{"formula": "NbMoWReSe8", "sg": "Pmm2", "xc": "rVV10", "energy of formation [eV/atom]": -0.5}
{"formula": "Ga2AlPSe3", "sg": "Cm", "xc": "DFT-PBEsol", "energy of formation [eV/atom]": -0.6}